DFT results

crystal  symmetry  case  functional  remark  CBM effective mass [mₑ]  experiment
Cs₄Au₂AsSb  Amm2, #38  -  r2SCAN meta-GGA  -  0.47  -
pyrite-type TiO2  Pa-3  -  r2SCAN meta-GGA  -  0.82  TiO2 (anatase, I41/amd): electron mass = 1 m_e (approximate)
LiSr₂AuO₄  P4/mmm, #123  +2% biaxial strain in the (001) plane  TASK  -  1.42  -
MgCdZn2S4  R3m  +1.5% biaxial strain in the (0001) plane  DFT-LDA  -  0.16  -
BaPd2S4  P21/m  -  r2SCAN meta-GGA  -  0.89  -
Au₃BrI₂  Imm2, #44  -  TASK  -  0.25  -
Pb₃SSe₂  C2/m, #12  C2/m order  r2SCAN meta-GGA  doubtful  0.16  -
MgZn₂HgSe₄  Ama2, #40  -  DFT (PBEsol)  -  0.07  -
CN₂OSe₂  P2₁2₁2₁, #19  -  rev-vdW-DF2  -  1.33  -
potassium tetratitanate  C2/m, #12  -2.4% uniaxial strain along [010]  DFT (PBEsol)  doubtful: the k-points may have missed a band edge, or a crossing of bands  2.23  -
Mo₃SSe₅  Cm, #8  -  r²SCAN+D3(BJ)  doubtful  0.62  -
C₁₀H₂₂MnN₄O₁₆P₄  P-1, #2  -  HSE06 hybrid DFT  doubtful  7.02  -